Computed values

HISS run on trigonal TiV₂S₄Se₂ (#164), using the TiSn₂S₄Se₂ cell parameters finished: calculated band-gap energy = 0.00 eV
r2SCAN+D3(BJ) run on orthorhombic Nb₃Ru₂Mo (#38) finished: calculated band-gap energy = 0.00 eV
HSE06 hybrid DFT run on MgO (I4/m) finished: calculated band-gap energy = 4.90 eV [experiment: MgO (Fm-3m): band gap = 7.8 eV (direct)]
HSE12s run on hexagonal Cr₃SnGe₂ (#191) finished: calculated band-gap energy = 0.00 eV
HSE06 hybrid DFT run on BaSrMnWO6 (F-43m) finished: calculated band-gap energy = 2.36 eV
TPSS run on cubic Co₂AlSi (#225), (110) in-plane biaxial strain of +0.8% finished: calculated band-gap energy = 0.00 eV
evGW0@r2SCAN run on Mg5SSeTe3 (R3m), -1.6% uniaxial strain along [0001] finished: calculated band-gap energy = 3.33 eV
BEEF-vdW run on monoclinic PtSeS (#10) (remark: doubtful: it relaxed to a cell whose proportions differ from the given one's by over 8%) finished: calculated band-gap energy = 0.86 eV